Calculated properties

formula	space group	system	functional	remark	net moment change per monovacancy (ΔM_vac) [μ_B]
SrLaCuS3	No. 62	neutral S vacancy defect (VS)	r²SCAN	-	0.00
Li4WO5	No. 2	neutral O vacancy defect (VO)	r2SCAN+U	-	0.00
Nd2Os3B5	No. 5	neutral Nd vacancy defect (VNd)	r²SCAN	4f moments left out	0.00
Sb3AsTe6	No. 11	neutral Te vacancy defect (VTe)	r2SCAN+rVV10	-	0.00
SrPbTe2	No. 166	neutral Te vacancy defect (VTe)	r2SCAN+rVV10	-	0.00
Li8Hf7N12	No. 12	neutral N vacancy defect (VN)	DFT-LDA	-	0.00
ZnIn6Al2SnN10	No. 4	neutral N vacancy defect (VN)	r²SCAN	-	0.00
TlScHf2S6	No. 162	neutral S vacancy defect (VS)	r²SCAN	-	0.00
NaScSe2	No. 166	neutral Se vacancy defect (VSe)	r²SCAN	-	0.00
CsBa7Ir12O36(O2)	No. 146	neutral O vacancy defect (VO)	r²SCAN	-	0.10
ThPtIn	No. 189	neutral In vacancy defect (VIn)	r²SCAN	-	0.00
SrPd3Se4	No. 223	neutral Se vacancy defect (VSe)	r²SCAN	-	0.00
BiAsTe3	No. 11	neutral Te vacancy defect (VTe)	r2SCAN+rVV10	-	0.00
Lu2Zn4HfO4S5	No. 21	neutral O vacancy defect (VO)	r²SCAN	-	0.00
thorium titanate (ThTi2O6)	No. 162	neutral O vacancy defect (VO)	r²SCAN	-	0.00
spinel Y2CdS4	No. 227	neutral S vacancy defect (VS)	r²SCAN	-	0.00